{"formula": "Ge4SnSe3Te2", "sg": "R3m", "xc": "PET-OMAD-S (machine-learned potential)", "bulk modulus [GPa]": 42}
{"formula": "In2Ga2As3Sb", "sg": "P3m1", "case": "under uniaxial strain of +0.8% in the [1-100] direction", "xc": "GGA-PBEsol", "volume [Å³/atom]": 27.0}
{"formula": "Pb2SnSe2Te", "sg": "Immm", "xc": "GGA-PBEsol", "remark": "doubtful: it relaxed to a cell whose proportions differ from the given one's by over 8%", "volume [Å³/atom]": 29.3}
{"formula": "AuPt3", "sg": "Pmmm", "xc": "HSE", "remark": "doubtful: it includes the strain energy of another functional's geometry", "energy of formation [eV/atom]": 0.05}
{"formula": "Se", "sg": "C2/m", "xc": "BEEF-vdW", "theoretical band gap [eV]": 1.10, "measured": "Se (hexagonal, P3121): band gap = 1.77 eV"}
{"formula": "LaBiAl2O6", "sg": "R3", "case": "(0001) in-plane biaxial strain of +1%", "xc": "r²SCAN", "theoretical band gap [eV]": 3.87}
{"formula": "TlCdAsCl6", "sg": "P312", "xc": "DFT-LDA", "mean electron mass [m_e]": 1.31}
{"formula": "Al6As5Sb", "sg": "P3m1", "xc": "GGA-PBEsol", "remark": "without LO-TO splitting", "top optical phonon [cm-1]": 381}
{"formula": "NaNbSe3", "sg": "R-3", "xc": "r²SCAN", "density [g/cm³]": 4.474, "mean distance to the nearest neighbour [Å]": 2.562, "lattice constant a [Å]": 6.783, "lattice constant c [Å]": 19.72, "mean distance from the Se site to its first shell of neighbours [Å]": 2.470}
{"formula": "AlGeO3", "sg": "P-31m", "xc": "MS-PBEl", "volume [Å³/atom]": 11.8}
{"formula": "CaAl2S4", "sg": "P-42m", "xc": "HSE", "density [g/cm³]": 2.113, "mean distance to the nearest neighbour [Å]": 2.333, "lattice constant a [Å]": 5.169, "lattice constant c [Å]": 6.539, "mean distance from the Ca site to its 4 nearest neighbours [Å]": 2.713}
{"formula": "TaVSn2", "sg": "I4mm", "xc": "HISS", "lowest optical phonon at the zone centre (negative if imaginary) [cm⁻¹]": 36.69}
{"formula": "NbNiSi", "sg": "P4/nmm", "xc": "r²SCAN", "resistivity from phonons at 300 K (in the basal plane) [μΩ cm]": 35.47, "resistivity from phonons at 300 K (along c) [μΩ cm]": 14.30, "electron-phonon coupling constant λ": 0.372, "electrons' mean free path at 300 K [nm]": 4.647}
{"formula": "Ba4MgTe5", "sg": "R-3m", "xc": "rev-vdW-DF2", "theoretical smallest direct gap [eV]": 1.776}
{"formula": "Sn2SeTe", "sg": "Pmmn", "xc": "DFT-LDA", "remark": "doubtful: it includes the strain energy of another functional's geometry", "energy of formation [eV/atom]": -0.27}
{"formula": "Mg3HfZrTiN6", "sg": "C2", "xc": "r²SCAN", "mean electronic relative permittivity": 8.310, "long-wavelength refractive index (mean over directions)": 2.883}
{"formula": "Ti6TaMoGe4", "sg": "C2/m", "xc": "GGA-PBEsol", "density of states within about 0.4 eV of the Fermi level [states/eV per atom]": 0.715, "shear modulus (Hill average) [GPa]": 65.64, "Young's modulus (Hill average) [GPa]": 172.6, "highest zone-centre vibration of the computed cell [cm⁻¹]": 321.4, "energy of mixing from Ti3MoGe2 and Ti3TaGe2 in the Cmmm structure [meV/atom]": 2.325, "Poisson's ratio (Hill average)": 0.315}
{"formula": "Ca2MgPAs", "sg": "Cmc2_1", "case": "(010) in-plane biaxial strain of +1.6%", "xc": "r²SCAN", "longest distance from Mg to its first shell of neighbours [Å]": 2.737, "strain normal to the (010) plane [%]": -1.083}
{"formula": "Cu2Ga2STe3", "sg": "C2", "case": "-1% biaxial strain in the (001) plane", "xc": "HSE", "longest distance from Ga to its first shell of neighbours [Å]": 2.640, "strain normal to the (001) plane [%]": 0.881}
{"formula": "HfWRuC", "sg": "P-6m2", "xc": "GGA-PBEsol", "theoretical band gap [eV]": 0.00}
{"formula": "LaPtGa3", "sg": "I4mm", "xc": "AM05", "density of states within about 0.2 eV of the Fermi level [states/eV per atom]": 0.450}
{"formula": "Zn3Ge", "sg": "Pm-3m", "case": "using the Cu3Ge cell parameters", "xc": "r2SCAN+D3(BJ)+SOC", "density of states within about 0.2 eV of the Fermi level [states/eV per atom]": 0.226, "mean Fermi velocity [10⁵ m/s]": 15.59}
{"formula": "TaNi6Ga", "sg": "P4/mmm", "xc": "r²SCAN", "remark": "without LO-TO splitting", "top optical phonon [cm-1]": 274}
{"formula": "EuIrCuZn", "sg": "R3m", "xc": "MACE-MPA-0 (machine-learned potential)", "bulk modulus [GPa]": 69}
{"formula": "Mg2Zn3CdSe2Te4", "sg": "C2", "xc": "HSE", "theoretical band gap [eV]": 2.07}
{"formula": "MnVFe10", "sg": "C2/m", "xc": "r²SCAN", "remark": "doubtful", "density of states within about 0.4 eV of the Fermi level [states/eV per atom]": 0.689, "spin polarisation near the Fermi level [%]": -47.72, "highest zone-centre vibration of the computed cell [cm⁻¹]": 319.1, "largest spin moment on one atom [μB]": 3.265}
{"formula": "Sc3AlSi2", "sg": "Immm", "xc": "GGA-PBEsol", "lowest optical phonon at the zone centre (negative if imaginary) [cm⁻¹]": 151.2}
{"formula": "Ba2Rh2Zn", "sg": "R-3m", "case": "(0001) in-plane biaxial strain of -1.6%", "xc": "HSE", "remark": "doubtful", "energy relative to the unstrained cell [meV/atom]": 7.216}
{"formula": "YSO", "sg": "Cmce", "xc": "HISS", "theoretical smallest direct gap [eV]": 3.649}
{"formula": "Tl3NbO4", "sg": "Imm2", "case": "P = 2 GPa", "xc": "r²SCAN", "lattice constant a [Å]": 6.093, "lattice constant b [Å]": 8.260, "lattice constant c [Å]": 6.344, "density [g/cm³]": 8.010, "mean distance to the nearest neighbour [Å]": 2.066, "shortest distance from Tl to its first shell of neighbours [Å]": 2.418}
{"formula": "V3ZrS5Te3", "sg": "P3m1", "case": "using the Hf3ZrS5Te3 cell parameters", "xc": "DFT-LDA", "net moment [μB/atom]": 0.29}
{"formula": "NiPd3O4", "sg": "Fmmm", "xc": "r²SCAN", "density of states within about 0.4 eV of the Fermi level [states/eV per atom]": 0.300, "shear modulus (Hill average) [GPa]": 41.90, "Young's modulus (Hill average) [GPa]": 117.0, "highest zone-centre vibration of the computed cell [cm⁻¹]": 629.4, "energy of mixing from PdO and NiO in the P42/mmc structure [meV/atom]": 13.33, "Poisson's ratio (Hill average)": 0.396}